r²SCAN+D3(BJ) run on I4LiSc in P2/m finished: lowest Γ-point phonon frequency excluding acoustic modes (imaginary reported as negative) = 51.03 cm-1
DFT (PBEsol) run on NaAgCdGeO4 in I-4 finished: lowest Γ-point phonon frequency excluding acoustic modes (imaginary reported as negative) = 38.69 cm-1
HSE06 hybrid DFT run on In3AlSbP3 in Pmm2, on the lattice of In3AlAsP3 finished: lowest Γ-point phonon frequency excluding acoustic modes (imaginary reported as negative) = 61.54 cm-1
HSE06 hybrid DFT run on GaInO6Sc2 in P-3m1, -3% strain along the [0001] axis, no transverse cell relaxation finished: lowest Γ-point phonon frequency excluding acoustic modes (imaginary reported as negative) = 73.15 cm-1
r2SCAN meta-GGA run on CaLa2Te3 in P-3m1, +1.8% shear strain between [0001] and [1-100] finished: lowest Γ-point phonon frequency excluding acoustic modes (imaginary reported as negative) = 69.91 cm-1
r2SCAN meta-GGA run on BrH2Tl3 in Immm, pressure: 1.5 GPa finished: lowest Γ-point phonon frequency excluding acoustic modes (imaginary reported as negative) = -28.38 cm-1
PET-OMat-S (machine-learned potential) run on Heusler AlPd2Zr finished: lowest Γ-point phonon frequency excluding acoustic modes (imaginary reported as negative) = 54.12 cm-1
HSE06 hybrid DFT run on AuGaSr4 in P4/mmm finished: lowest Γ-point phonon frequency excluding acoustic modes (imaginary reported as negative) = 26.81 cm-1
PET-MAD-S 1.6 (machine-learned potential) run on SiTiZr in P4/nmm finished: lowest Γ-point phonon frequency excluding acoustic modes (imaginary reported as negative) = 125.1 cm-1
r2SCAN meta-GGA run on Mg3CaO4 in Cmmm finished: lowest Γ-point phonon frequency excluding acoustic modes (imaginary reported as negative) = 208.2 cm-1
HSE06+D3 run on F6NO2P in C2/m, pressure: 3 GPa finished: lowest Γ-point phonon frequency excluding acoustic modes (imaginary reported as negative) = 54.48 cm-1
r²SCAN+rVV10 run on Br2PtS in P2_1/m, +2% biaxial strain parallel to (100), zero out-of-plane strain finished: lowest Γ-point phonon frequency excluding acoustic modes (imaginary reported as negative) = 34.09 cm-1